Computed values

[r2SCAN] Bi2TeS2 in R3m, No. 160: density-of-states mass of the electrons = 0.28 mₑ, density-of-states mass of the holes = 0.44 mₑ, mean hole mass in r2SCAN = 0.43 mₑ, electrons' least distance to the next band, among the states near their edge = 0.83 eV, electron mass in the lightest direction = 0.24 mₑ, electron mass in the heaviest direction = 0.50 mₑ
[HSE06] triclinic Gd2Si2O7: calculated band gap = 6.41 eV
[r2SCAN] La4SbTe7(110) surface in P-4m2, No. 115: surface energy = 0.51 J/m²
[r²SCAN+rVV10] Ca2Ba2P3 in C2/m, No. 12: calculated band gap = 0.94 eV
[r2SCAN] Sr2MnSi2O7 in P-421m, (201) surface: surface energy = 1.05 J/m²
[r2SCAN] Gd3Ni6Ga2 in Im-3m (remark: the magnetic order is undecided): largest atomic moment = 7.09 μB, magnetisation = 1.49 T, size of the spin polarisation at Fermi level = 17 %, lead of parallel spins over the best other order = 3 meV per magnetic atom
[r2SCAN] rock-salt LiF, NM calculation: density = 2.71 g/cm³, cohesive energy = 4.40 eV/atom [experiment: LiF (Fm-3m): cohesive energy = 850 kJ/mol; LiF (NaCl structure, Fm-3m): density = 2.638 g/cm³]
[HSE06] In6Ca2SrO12 in P-6, No. 174: calculated least direct gap = 3.49 eV, calculated band gap with spin-orbit coupling = 3.49 eV, density = 6.44 g/cm³, energy above competing phases = 26 meV/atom